Ba3ZrHf2O9 (space group No. 123) (biaxially strained by +1% in the (001) plane) was studied in GGA-PBEsol, where its lowest zone-center optical phonon frequency (negative if imaginary) equals 62.48 1/cm, its mean electronic dielectric constant ε∞ equals 4.791, its polarization-averaged long-wavelength refractive index equals 2.189 and its ne − no equals 0.003.

Within GGA-PBE, ordered AlP0.5As0.5 (space group No. 115) ((001)-plane biaxial strain: +2.4%, cell clamped out of plane) is found to have a lowest zone-center optical phonon frequency (negative if imaginary) of 127.6 1/cm and a mean electronic dielectric constant ε∞ of 9.069.

Within GGA-PBEsol, PbSiO4 (space group No. 65) (in the HfSiO4 lattice) is found to have a lowest zone-center optical phonon frequency (negative if imaginary) of -101.7 1/cm.

Within PET-OMAD-S (machine-learned potential), ferroelectric LN (ε_[11-20] = -1.5%, uniaxial) is found to have a lowest zone-center optical phonon frequency (negative if imaginary) of 153.3 1/cm.

Within EAM (force field), Fe6CoNi (space group No. 123) is found to have a lowest zone-center optical phonon frequency (negative if imaginary) of 104.5 1/cm.

Ga6P3As2Sb (space group No. 156) was studied in PET-OMAD-S (machine-learned potential), where its lowest zone-center optical phonon frequency (negative if imaginary) equals 33.58 1/cm.

palladium ditelluride (space group No. 205) (pressure: 3 GPa) was studied in GGA-PBEsol, where its lowest zone-center optical phonon frequency (negative if imaginary) equals 52.91 1/cm.

BeZn3Te4 (space group No. 156) was studied in r²SCAN, where its lowest zone-center optical phonon frequency (negative if imaginary) equals 38.06 1/cm.

AuCu3-type lanthanum tristannide (ε_[001] = +2.25%, uniaxial) was studied in r²SCAN, where its lowest zone-center optical phonon frequency (negative if imaginary) equals 32.75 1/cm.

Within PET-MAD-S 1.6+D3(BJ) (machine-learned potential), γ-gallium(II) selenide is found to have a lowest zone-center optical phonon frequency (negative if imaginary) of 57.63 1/cm.

Mg2CdZnO4 (space group No. 99) (ε_[110] = -0.8%, uniaxial) was studied in MACE-MPA-0 (machine-learned potential), where its lowest zone-center optical phonon frequency (negative if imaginary) equals 79.17 1/cm.

Within MACE-MPA-0 (machine-learned potential), Sn4ZnSe5 (space group No. 139) is found to have a lowest zone-center optical phonon frequency (negative if imaginary) of -109.7 1/cm.

Within MEAM (force field), 2H-silicon carbide (biaxially strained by -1.2% in the (10-10) plane) is found to have a lowest zone-center optical phonon frequency (negative if imaginary) of 236.9 1/cm.

Within GGA-PBE, Li2TaPO6 (space group No. 83) (pressure: 2 GPa) is found to have a lowest zone-center optical phonon frequency (negative if imaginary) of -520.3 1/cm.

Within PBEsol+D3, ordered AlSe0.75S0.25 (space group No. 156) is found to have a lowest zone-center optical phonon frequency (negative if imaginary) of 25.49 1/cm.

Within MACE-MPA-0 (machine-learned potential), ZrGeO4 (space group P-4m2) is found to have a lowest zone-center optical phonon frequency (negative if imaginary) of -68.99 1/cm.

Within PBEsol+D3, AlN (space group P63/mmc) (-0.75% uniaxial strain along [11-20]) is found to have a lowest zone-center optical phonon frequency (negative if imaginary) of 205.6 1/cm.

Within GGA-PBEsol, cubic zirconium oxide is found to have a lowest zone-center optical phonon frequency (negative if imaginary) of 247.6 1/cm.

Ta2NbC3 (space group No. 164) was studied in PET-OMat-S (machine-learned potential), where its lowest zone-center optical phonon frequency (negative if imaginary) equals 86.59 1/cm.

HgZnSiSe4 (space group No. 82) was studied in PET-OMAD-S (machine-learned potential), where its lowest zone-center optical phonon frequency (negative if imaginary) equals 47.13 1/cm.

Experimentally, unstrained PbTiO3 (P4mm) has an electronic permittivity of 7 (300 K) and a refractive index of 2.6977 (at 589 nm). tetragonal lead titanium oxide (space group No. 99) (in the BaTiO3 lattice) was studied in GGA-PBE, where its lowest zone-center optical phonon frequency (negative if imaginary) equals 77.32 1/cm, its mean electronic dielectric constant ε∞ equals 6.806, its polarization-averaged long-wavelength refractive index equals 2.609 and its ne − no equals -0.106.

NaMgHBr2 (space group No. 47) was studied in GGA-PBEsol, where its lowest zone-center optical phonon frequency (negative if imaginary) equals 57.59 1/cm.

WC-type niobium mononitride (ε_[0001] = -0.5%, uniaxial) was studied in MACE-MPA-0 (machine-learned potential), where its lowest zone-center optical phonon frequency (negative if imaginary) equals 529.2 1/cm.

ordered PbSe0.5Te0.5 (space group No. 160) (in the Hg2SeTe lattice) was studied in SevenNet-l3i5 (machine-learned potential), where its lowest zone-center optical phonon frequency (negative if imaginary) equals 22.84 1/cm.